Calculated properties

According to r2SCAN+rVV10, the 121Sb Mössbauer effect in monoclinic SbAsP₂ (space group Cm) has a δIS (Sb, rel. to InSb) of -3.05 mm/s, an eQV_zz(Sb) of 8.45 mm/s, a Vzz at the Sb nucleus of -19.3 ×10²¹ V/m² and an antimony electric field gradient (EFG) asymmetry parameter of 0.11.